When heavily O-doped 4H-SiC (P6_3mc) with 6.25% substitution on the C sublattice (3.0×10²¹ cm⁻³) (neutral charge state, periodic dopant images, hexagonal site coordinated by 4 Si, cell held at the pristine r2SCAN lattice, point symmetry m (Cs), SOC neglected) is calculated with LAK on r²SCAN geometries (remark: not checked against measurements; the structure may be peculiar to so small a cell; another form is close in energy, and other methods may prefer it; the conduction band edge is ill-defined), the shift on doping of the fourth-lowest level into which the conduction band edge splits is 0.485 eV, the spectral weight of the fourth-lowest level into which the conduction band edge splits is 10 %, the shift on doping of the fifth-lowest level into which the conduction band edge splits is 0.581 eV and the spectral weight of the fifth-lowest level into which the conduction band edge splits is 10 %.